Calculated properties

| Compound | Symmetry | System | Functional | Remark | Result |
|---|---|---|---|---|---|
| bare GaN(10-10) | - | surface Ga atom (bonded to 3 N, and to Cl of the adsorbate; level with the adsorbate-free surface's top heavy atom; one of 2 alike) beside intact adsorbed HfCl4, coverage 1.01 per nm² | PBEsol ΔSCF on r2SCAN+rVV10 geometries | its lab check passed, but had no case like this; its calibration, in a metal, may not carry over | Ga 2p3/2 core-level binding energy (CLBE, from the surface's pre-adsorption vacuum level, aligned to one measured peak) 1121.86 eV |
| (CH3)2NNH2* → N(CH3)2* + NH2* on the Mo(110) surface with 2.3 (EtCp) nm⁻² preadsorbed | - | simulation cell of 1.75 nm² in the surface plane | rev-vdW-DF2 | - | stretched N–N distance of the dissociating bond in the transition state 1.82 Å; ν_imag of the transition state (magnitude, slab frozen) 514 cm^-1; net charge on the adsorbate at the saddle point (Bader partitioning) -0.26 e; ZPE(TS) − ZPE(reactant state) -0.07 eV |
| α-Al2O3 | - | complex of Ge on the Al site and Zn on the Al site, charge -1, spin 1/2, about C3 symmetry, nucleus: Al with 6 O at 1.83 to 1.99 Å, 2.82 Å from the atom with the most spin, mean of 3 alike | HSE06 | this charge is never the stable one; the isotropic part lacks core polarization | ²⁷Al isotropic hyperfine coupling constant -4.18 MHz; axial part b of the aluminum-27 hyperfine interaction (A∥ = A_iso + 2b) 0.49 MHz |
| AlCl/η2-CuAl(001) (Al/Cu-terminated, b < c < a setting) | - | simulation cell of 1.23 nm² in the surface plane | rev-vdW-DF2 | not checked against measurements | average binding energy per adsorbate at 6.5 per nm², with negative meaning bound -2.04 eV; average binding energy per adsorbate at 8.1 per nm², with negative meaning bound -1.97 eV |
| InN | P6_3mc | Sc substituting for In at an IDB*-type inversion domain boundary on (10-10), charge state 0 | r2SCAN | not checked against measurements | segregation energy at the site closest to the fault plane (negative = bound) -0.047 eV; ΔE_seg (most favorable site near the fault, negative = segregation favored) -0.056 eV |
| 2-atom Bi cluster adsorbed on Si(111) whose top Si atoms each carry one CH3 | - | no reaction with the surface | rev-vdW-DF2 | the same calculation in r2SCAN+rVV10 missed its lab check | heaped or upright minus flat-lying energy difference 0.07 eV |
| monoclinic ZrO2 | P21/c | F on O's site next to Ti on Zr's site, charge 0, spin 1/2, on the O site with 3 Zr at a mean 2.09 Å, about C1 symmetry, nucleus: F with 1 Ti at 2.14 Å and 2 Zr at 2.18 to 2.28 Å, part of the defect, 2.14 Å from the atom with the most spin | DD-PBE0 on HSE06 geometries | - | ¹⁹F isotropic hfc constant -7.70 MHz; anisotropic ¹⁹F hyperfine constant b (A∥ = a + 2b) 10.9 MHz; spin density integrated over the atom's Voronoi cell 0.014 electrons |
| α-cristobalite SiO2(101) surface with 4.9 single silanol groups per nm² | - | band of the torsion of OH bonded to Si (one mode per cell) at the reacting site after the step O-Ru(C5H5)* + H2O → O-Ru(OH)* + CpH (earlier: RuCp2 binds at O-H and loses Cp as CpH), lateral cell size 1.6 nm² | r2SCAN+rVV10 | not checked against measurements; the product may have lower forms | surface-normal component of the infrared intensity per cell 3.8 km/mol |
| reaction RuCl* → Ru* + Cl* on Ru/Si-terminated CsCl-type RuSi(110) precovered with 14.4 Si per nm² | - | simulation cell of 0.97 nm² in the surface plane | harmonic transition-state theory on r2SCAN+rVV10//rev-vdW-DF2 | the same calculation in rev-vdW-DF2 missed its lab check on clean surfaces' barriers; an adsorbed state may be short-lived; the surface itself rearranges | 200 °C forward rate constant, log10(k/s⁻¹) 11.5; 300 °C forward rate constant, log10(k/s⁻¹) 11.7; 400 °C forward rate constant, log10(k/s⁻¹) 11.8 |
| Al3Sc | Pm-3m | complex of interstitial B and a vacant Sc site | r2SCAN + defect scattering theory | not checked against measurements | dilute-limit defect resistivity per at.% 21.1 μΩ cm per at.% |
| reaction 5 TiCl4(g) + 3 SiCl4(g) + 16 H2(g) → Ti5Si3(s) + 32 HCl(g) | - | - | ωB97M(2) with measured sublimation enthalpies and rev-vdW-DF2's formation energy of the solid | the same calculation in ωB97M-V missed its lab check | ΔrH(298 K) 23.13 eV |
| 4H-SiC | - | Fe on the C site, 4H polytype, quasi-cubic (k) C site, charge +1, 1 unpaired electron, Fe relaxed off the site, like an interstitial beside a vacancy, no free-carrier scattering, 1e20 defects/cm³, 300 K, relaxation-time approximation | HSE06 (partly with r2SCAN force constants) + T-matrix and Boltzmann transport | the same calculation in r2SCAN missed its lab check on dopants that give free carriers; the defect's scattering is probably a little low; leaves out scattering by the defect's spin or reorientation; may not be converged in the phonon mesh; from a small supercell, whose images affect the defect strongly | ν at 50% cumulative κL 2.1 THz; phonon MFP Λ at κ_cum/κL = 50% 2400 nm |
| gas-phase dissociative ionization e⁻ + Si(NMe2)(OEt) → Si(OEt) + NMe2⁺ (rearranged) + 2 e⁻ | - | - | B2GP-PLYP-D3(BJ)//ωB97X-D3(BJ) | not checked against measurements | reaction threshold energy from thermochemistry at 0 K 9.68 eV |
| silicon–bromine bond cleavage in SiH3-Br by HF under aqueous conditions | - | 3 additional explicit water molecules, 1 M etchant, associative mechanism | PBE0-D3(BJ)/SMD//B3LYP-D4 | this method missed its lab check; no saddle was found, so a constrained structure stands in for it | ΔG of TS2 vs. separated reactants (Si–Br cleavage, 25 °C) -2.0 kJ/mol |
| ZB GaAs | - | interstitial Mn, charge state +2, 5 unpaired electrons, free-carrier scattering neglected, defect concentration 1 × 10²⁰ cm⁻³ | HSE06 (partly with r2SCAN force constants) + T-matrix and Boltzmann transport | the same calculation in r2SCAN missed its lab check on dopants that give free carriers; the defect's scattering is probably a little low; leaves out scattering by the defect's spin or reorientation | LTC at 300 K with the defect modelled as massless and altering only the interatomic force constants 33.9 W/(m K) |
| Al2SbAs | P-4m2 | Hf on the Al site, ordered alloy, under the most favorable growth conditions for the defect, Δμ_Hf = -1.61 eV and Δμ_Al = -0.48 eV relative to the elemental phases | r2SCAN+rVV10 with HSE06 band edges | not checked against measurements | E_form at the VBM (q = +1) 1.32 eV; E_form at the VBM (q = -1) 4.27 eV; formation energy with the Fermi level at midgap 1.99 eV |
| amorphous Ta60Al15C25 | - | melt-quenched, atoms at rest | LDA + Kubo-Greenwood on PBEsol geometries | the same calculation in r2SCAN missed its lab check on glasses; a learned potential made the glass | residual electrical resistivity ρ_res 184 μΩ·cm |
| adsorbed C2H6 on hydroxylated bixbyite-type In2O3(111), 3.4 bridging OH/nm² | - | molecularly adsorbed at 0.56 per nm² | ωB97M-V//r2SCAN+rVV10 | not checked against measurements | E_slab+ads − E_slab − E_ads,free -0.40 eV |
| Rh in place of one Ta atom 0.6 Å below the N-terminated ε-TaN(10-11) surface | - | - | rev-vdW-DF2 | this method missed its lab check on pure metals; reference state: metastable, as a structure with a displaced host atom lies lower | solute segregation energy (zero at the corresponding site 3.7 Å deep, negative where this site is more stable) -2.76 eV |
| additional tin atom in an amorphous SiBCN matrix containing 8% hydrogen | - | q = 0, mean over supercells | HSE06 on r2SCAN geometries | not checked against measurements; the glass is a bond-switching model; the guest binds to a flaw of the glass in some cells; the glass settles at the lowest site, which raises the barrier; a lower path may be missing | migration energy barrier to a distance of 10 Å, referenced to the lowest site 1.86 eV |
| polar orthorhombic HfO2 (space group Pca2_1) with 9.38% of the cations replaced by Al and 9.38% by V | - | stress-free, one Hf26Al3V3O64 SQS, monodomain, 1 = long axis, 3 = polarization direction with fluorite as the nonpolar reference | PBEsol | not checked against measurements | piezoelectric charge coefficient (d31) -11.2 pm/V; piezoelectric charge coefficient (d32) -3.0 pm/V; piezoelectric charge coefficient (d15) -34.9 pm/V; piezoelectric charge coefficient (d24) 7.5 pm/V |
| InGaAs2 | - | recoiling As atom, CuAu-ordered zinc blende structure, bonded to 2 Ga and 2 In, 144-atom cell at 0 K, kicked along [1 -0.15 -0.7], 42° from pointing at a bonded neighbour, on a line that passes 1.1 Å from the As atom 4.2 Å ahead | r2SCAN molecular dynamics | not checked against measurements | minimum recoil energy to leave any persistent lattice defect 15.0 eV; threshold displacement energy for Frenkel pair formation (not necessarily involving the struck atom) 15.0 eV |
| gaseous SiMe2F | - | name: fluorodimethylsilicon | binary-encounter-Bethe (BEB) theory on G0W0 levels//ωB97X-D3(BJ) | not checked against measurements | Maxwell-averaged electron ionisation rate coefficient ⟨σv⟩ at Te = 2 eV 3e-16 m³/s; Maxwell-averaged electron ionisation rate coefficient ⟨σv⟩ at Te = 3 eV 2.1e-15 m³/s; Maxwell-averaged electron ionisation rate coefficient ⟨σv⟩ at Te = 5 eV 1.3e-14 m³/s; Maxwell-averaged electron ionisation rate coefficient ⟨σv⟩ at Te = 10 eV 6.9e-14 m³/s |
| reaction AlH(CH3)2* → AlH(CH3)* + CH3* on Al/Ni-terminated NiAl(110) precovered with 3.0 Me-amd per nm² | - | 1.64 nm² cell, Me-amd: N,N'-dimethylacetamidinate | harmonic transition-state theory on r2SCAN+rVV10//rev-vdW-DF2 | the same calculation in rev-vdW-DF2 missed its lab check on clean surfaces' barriers; the barrier may be too high, as the path starts above the reactants' lowest state; the layer rearranges into a higher form than its reference, and a lower one may exist | 200 °C forward rate constant, log10(k/s⁻¹) 5.4; 300 °C forward rate constant, log10(k/s⁻¹) 6.5; 400 °C forward rate constant, log10(k/s⁻¹) 7.3; log10 of the backward rate constant in site⁻¹ s⁻¹ at 300 °C and unit coverages 3.6; log10(sr) at 300 °C, with sr the reactive sticking coefficient without blocking by the layer -0.4 |
| third transition state in the aqueous cleavage of the Si-N bond of Si(OSiH3)(NH2)2-NHSiH3 (a cluster model of silicon oxynitride) by OH⁻ with N(CH3)4⁺ | - | 3 further explicit waters, etchant at 1 mol/L, its parts already together, associative path; at this point: Si-N breaks | ωB97M-V/SMD//B3LYP-D4 | - | Si-N Wiberg bond order (bond to the leaving group) 0.17; IAO net charge q(Si) of the central atom 1.79 e; IAO charge on the leaving N -0.99 e |
| C diffusion along the Σ3 (112)[1-10] symmetric tilt grain boundary in fcc Cu | - | - | r2SCAN | this method missed its lab check | energy of substitutional C relative to the lowest-energy C configuration there 0.88 eV; interstitial carbon energy relative to the most stable carbon state there 0.00 eV |
| dissociation of adsorbed Al(CH3)2ClF into adsorbed Al(CH3)2F and Cl on the Al/Ru-terminated RuAl(110) surface | - | - | harmonic transition-state theory on optB88-vdW//rev-vdW-DF2 | the same calculation in rev-vdW-DF2 missed its lab check on barriers; an adsorbate has partly split | 200 °C forward rate constant, log10(k/s⁻¹) 12.1; 300 °C forward rate constant, log10(k/s⁻¹) 12.2; 400 °C forward rate constant, log10(k/s⁻¹) 12.3 |
| Sc-doped tetragonal (P42/nmc) HfO2 with Sc on 12.5% of cation sites and compensating vacancies on 3.12% of O sites | - | coherent with the (001) plane of the polar phase at -2% biaxial strain, in its own most stable orientation, one SQS supercell (Hf28Sc4O62) | PBEsol | the same calculation in r2SCAN+rVV10 missed its lab check | energy referenced to the polar Pca21 film -1.4 meV per formula unit |
| antiparallel bilayer of MoGe2N4 in AbBcBbA AcCbCcA stacking | - | atomic planes listed from the bottom, A/B/C for anions and a/b/c for cations | optB86b-vdW | not checked against measurements | ΔE relative to AbBcBbA BaAcAaB stacking 86.32 meV per unit cell; van der Waals gap (distance between facing atomic planes) 3.408 Å |
| loss of one H atom from adsorbed N2H4 to the Ru(0001) surface, leaving NH2NH* and H*, at a fluorine precoverage of 11.8 atoms per nm² | - | simulation cell of 1.02 nm² in the surface plane | harmonic transition-state theory on rev-vdW-DF2 | this method missed its lab check on clean surfaces' barriers; the barrier may be too high, as the path starts above the reactants' lowest state; any barrier to entering the layer is left out | log10(sr) at 300 °C, with sr the reactive sticking coefficient without blocking by the layer 0.0 |
| bare W(100) | - | one impact of a neutral 25 eV He atom, incident along the normal, on a line that passes 1.45 Å from W at the top and 1.35 Å from W 1.5 Å below the top, slab at 0 K, depths below the host's highest atom, negative above it | r2SCAN molecular dynamics | the total energy wasn't well conserved; one trajectory, not a mean | projectile KE after 12.1 fs 18.32 eV; projectile KE after 14.4 fs 16.40 eV; projectile KE after 25.6 fs 4.95 eV; projectile KE after 56.6 fs 8.91 eV; projectile KE after 134.8 fs 3.77 eV; projectile KE after 258.9 fs 2.18 eV |
| gaseous BBr2OCH(CH3)2 | - | - | ωB97X-D3(BJ) | - | permanent dipole moment 3.04 D |